Simulation summary

Within HSE06 on r2SCAN geometries, an In atom (neighbours O at 2.08, 2.14, 2.20, 2.28 and 2.30 Å; H at 1.91 Å; nearest metal Zn at 2.99 Å; 1.91 Å from the defect) at interstitial H (charge -1; as H on metal; nearest metals In at 1.9 Å, In at 2.0 Å, Zn at 2.9 Å, In at 3.1 Å and In at 3.1 Å) in amorphous ternary oxide containing indium and zinc in a mole ratio of 2 to 1 (remark: such values missed their lab check, which had only other elements; a learned potential made the glass; usually not the lowest form at this charge) is found to have a ¹¹⁵In quadrupolar coupling constant C_Q of 230 MHz and an asymmetry parameter of the nuclear quadrupole interaction of 0.62.

Within r2SCAN with semicore states, an In atom (bonded to 6 O at 2.08 to 2.27 Å) in glassy In2O3 (undefected host, quenched structure no. 5) (remark: such values missed their lab check, which had only other elements; a learned potential made the glass) is found to have a ¹¹⁵In quadrupolar coupling constant C_Q of -209 MHz.

Within HSE06 on r2SCAN geometries, an In atom (bonded to 5 O; to 6 O without the defect; 3.61 Å from the defect) at interstitial H (charge -1; as a hydroxyl; nearest metals In at 2.6 Å, In at 2.7 Å, In at 2.7 Å, In at 3.0 Å and In at 3.1 Å) in amorphous In-Zn oxide (In:Zn = 5:1) (remark: such values missed their lab check, which had only other elements; a learned potential made the glass; it may ionize in a larger cell; metals trap two of the electrons, and in HSE06 such forms are almost never as stable as charge +1; includes a lasting rearrangement of the glass) is found to have a ¹¹⁵In quadrupolar coupling constant C_Q of -270 MHz.

An In atom (bonded to 5 O; 3.64 Å from the defect) at interstitial H (charge -1; as a hydroxyl; nearest metals Ga at 2.4 Å, In at 2.5 Å, In at 2.6 Å, In at 2.6 Å and In at 2.9 Å) in amorphous ternary oxide containing indium and gallium in a mole ratio of 2 to 1 was studied in LAK on r2SCAN geometries (remark: such values missed their lab check, which had only other elements; a learned potential made the glass; it may ionize in a larger cell; metals trap two of the electrons, and in HSE06 such forms are almost never as stable as charge +1), where its ¹¹⁵In quadrupolar coupling constant C_Q equals 225 MHz.